Crystal  Symmetry  Case  Theory  Remark  Result
Ag  Fm-3m  Fe substituting for Ag, 12.5% Fe  GGA-PBE  doubtful  density of states within about 0.4 eV of the Fermi level 0.704 states/eV per atom; spin polarisation near the Fermi level -56.76 %
Pd2Zn  Pnma  neutral Pd on the Zn site (Pd_Zn), 24 atoms per supercell  GGA-PBE  doubtful  density of states within about 0.4 eV of the Fermi level 0.502 states/eV per atom